DFT results

With RPBE//rev-vdW-DF2, we obtain for the reaction cyclo[CH2CHCHCHCHCH]* → C6H6* + H* on Si-terminated C54-TiSi2(111) a barrier height from the adsorbed reactant to the transition state of 0.50 eV. Calculations on the dissociation of Al(N(CH3)2)(C2H5)2* into Al(C2H5)2* and N(CH3)2* on Al-terminated Al3Ta(110) with optB88-vdW//rev-vdW-DF2 (remark: the same calculation in rev-vdW-DF2 missed its lab check) yield a barrier height from the adsorbed reactant to the transition state of 0.83 eV and a transition-state energy relative to the gas-phase reactant of -1.27 eV. Calculations on the SiClF3* → SiClF2* + F* step on the Si-terminated IrSi(011) slab (axes b < a < c) with rev-vdW-DF2 (remark: this method missed its lab check) yield a barrier height from the adsorbed reactant to the transition state of 0.65 eV and a transition-state energy relative to the gas-phase reactant of 0.35 eV. With RPBE//rev-vdW-DF2, we obtain for the reaction SiH2Cl* → SiH2* + Cl* on Si-terminated CoSi2(111) a barrier height from the adsorbed reactant to the transition state of 0.31 eV. With r2SCAN+rVV10//rev-vdW-DF2, we obtain for CCN* dissociation into CN* and C* on Ir(111) (remark: the same calculation in rev-vdW-DF2 missed its lab check) a barrier height from the adsorbed reactant to the transition state of 1.15 eV. Calculations on the dissociation of adsorbed cyclo[CH(SiI)CHCHCHCH] into adsorbed Cp and SiI on the Si-terminated (10-11) surface of hexagonal MoSi2 with rev-vdW-DF2 (remark: this method missed its lab check; the surface itself rearranges) yield a barrier height from the adsorbed reactant to the transition state of 0.97 eV. Calculations on SiHOCH3* dissociation to CH3O* + SiH* on TaSi2(10-12)-Si with rev-vdW-DF2 (remark: this method missed its lab check; the surface itself rearranges) yield a barrier height from the adsorbed reactant to the transition state of 0.17 eV. With r2SCAN+rVV10//rev-vdW-DF2, we obtain for the dissociation of Al(CH3CH(CH3)O)I* into AlI* and CH3CH(CH3)O* on Al-terminated γ-TiAl(110) (remark: the same calculation in rev-vdW-DF2 missed its lab check; the slab's lower magnetic state isn't used) a barrier height from the adsorbed reactant to the transition state of 0.76 eV. With rev-vdW-DF2, we obtain for the loss of one H atom from adsorbed CH3NH2 to the Co/Si-terminated CoSi(100) surface, leaving CH2NH2* and H* (remark: this method missed its lab check) a barrier height from the adsorbed reactant to the transition state of 1.06 eV and a transition-state energy relative to the gas-phase reactant of -0.38 eV. With RPBE//rev-vdW-DF2, we obtain for the reaction SiBrCl* → SiCl* + Br* on Si-terminated HfSi(210) (axes b < c < a) a barrier height from the adsorbed reactant to the transition state of 0.10 eV. With r2SCAN+rVV10//rev-vdW-DF2, we obtain for the reaction Ru(C2H5)Cp(CO)2* → Ru(C2H4)Cp(CO)2* + H* on Ru(0001) precovered with 5.0 C2H5 per nm² (in-plane cell area 1.59 nm²) (remark: the same calculation in rev-vdW-DF2 missed its lab check on clean surfaces' barriers; the layer rearranges into a higher form than its reference, and a lower one may exist; the search may have missed a lower arrangement of the layer) a barrier height from the adsorbed reactant to the transition state of 1.13 eV and a transition-state energy relative to the gas-phase reactant of -0.48 eV. Calculations on the reaction Rh(CH2CHCH2)2* → Rh(CH2CHCH2)(CH2CCH2)* + H* on Si-terminated MnP-type RhSi(011) (axes b < a < c) with rev-vdW-DF2 (remark: this method missed its lab check; the barrier may be too low, as DFT didn't follow the whole path) yield a barrier height from the adsorbed reactant to the transition state of 1.09 eV. Calculations on the reaction HCHO* → CH2* + O* on Mo(111) with RPBE//rev-vdW-DF2 yield a barrier height from the adsorbed reactant to the transition state of 0.59 eV and a transition-state energy relative to the gas-phase reactant of -0.90 eV. With RPBE//rev-vdW-DF2, we obtain for the surface reaction cyclo[C(CHCH)CHCHCHCH](ads) → cyclo[C(CCH)CHCHCHCH](ads) + H(ads) on CoAl(110) with mixed Al/Co termination a barrier height from the adsorbed reactant to the transition state of 0.80 eV. With RPBE//rev-vdW-DF2, we obtain for the reaction TiCpNCl3* → TiCpNCl2* + Cl* on N/Ti-terminated TiN(100) a barrier height from the adsorbed reactant to the transition state of 0.25 eV. With rev-vdW-DF2, we obtain for the elementary step SiHOC(CH3)(CHC(CH3)(O))(ads) → acac(ads) + SiH(ads) on the Cu(111) surface (acac: acetylacetonate) (remark: this method missed its lab check) a barrier height from the adsorbed reactant to the transition state of 0.78 eV.